First-principles data

1. iron aluminum carbide (FeAl₁₅C₁₂) (R3m, No. 160): r2SCAN meta-GGA bulk modulus 170 GPa
2. Nb₄WMo₂Bi intermetallic (Pmmm, No. 47): r2SCAN meta-GGA bulk modulus 191 GPa